Computed values

amorphous SiO2 with 4.1 OH per nm², band of the bend of OH bonded to Si (the highest in wavenumber of 3 such; one mode per cell), 1.5 nm² cell; PBEsol (remark: not checked against measurements; one small patch, and a learned potential made the glass); surface-normal component of the infrared intensity per cell: 23 km/mol
clean Ru(0001) surface, band of the antisymmetric Ru-N stretch of N bonded to two C and two Ru (mixed with the skeletal bend at N bonded to two C and two Ru; one mode per cell) at the reacting site after the step NMe2* → MeN=CH2* + H* (earlier: NMe2 is adsorbed alone), 1.0 nm² per periodic cell; PBEsol (remark: not checked against measurements; the product may have lower forms); surface-normal component of the infrared intensity per cell: 0.0 km/mol
hydroxylated α-Al2O3(0001) surface with 15.3 bridging OH groups per nm², band of the bend of OH bonded to two Al (the higher in wavenumber of 2 such; 5 modes per cell) at the reacting site before the step O-H* + RuCp2 → O-Ru(C5H5)* + CpH, 1.4 nm² per periodic cell; PBEsol (remark: not checked against measurements); surface-normal component of the infrared intensity per cell: 51 km/mol
bare Mo(110), band of the antisymmetric Mo-N stretch of NH bonded to three Mo (the lower in wavenumber of 2 such; one mode per cell) at the reacting site after the step NH2* → NH* + H* (earlier: NH2 is adsorbed alone), 1.1 nm² cell; rev-vdW-DF2 (remark: not checked against measurements; the product may have lower forms); surface-normal component of the infrared intensity per cell: 0.0 km/mol
clean Si(001)-(2×1) surface, band of the Si-Si stretch of SiH bonded to two Cl and Si (mixed with the symmetric Si-Cl stretch of Cl bonded to Si; motion of the slab's own bonds; one mode per cell) at the reacting site after the step SiH2Cl2(g) → SiHCl2* + H* (at the two atoms of one dimer (bare Si and bare Si)), 2.4 nm² per periodic cell; PBEsol (remark: not checked against measurements; the product may have lower forms; rough, from few k-points); IR intensity per cell summed over both in-plane directions: 2.3 km/mol
clean W(110) surface, band of the Mo-O stretch of O bonded to Mo and W (one mode per cell) at the reacting site after the step MoOCl4 → MoOCl3* + Cl*, 1.1 nm² per periodic cell; r2SCAN+rVV10 (remark: not checked against measurements; the product may have lower forms); surface-normal component of the infrared intensity per cell: 0.3 km/mol
amorphous Si3N4 with 4.3 NH2 and 4.3 NH per nm², band of the antisymmetric N-H stretch of hydrogen-bonded NH2 bonded to Si (one mode per cell) at the reacting site after the step N-H* + Hf(NMe2)4 → N-Hf(NMe2)3* + HNMe2, 1.2 nm² cell; PBEsol (remark: not checked against measurements; one small patch, and a learned potential made the glass; the product may have lower forms; rough, from few k-points); IR intensity per cell summed over both in-plane directions: 130 km/mol
hydroxylated monoclinic HfO2(001) (bridging OH density 7.6 nm⁻²), band of the skeletal bend at Si bonded to three C and O (mixed with the rock of CH3 bonded to Si; one mode per cell) at the reacting site after the step O-H* + SiMe3(NMe2) → O-SiMe3* + HNMe2, 1.1 nm² per periodic cell; rev-vdW-DF2 (remark: not checked against measurements; the product may have lower forms; less sure, as it couples to atoms that were held); surface-normal component of the infrared intensity per cell: 0.5 km/mol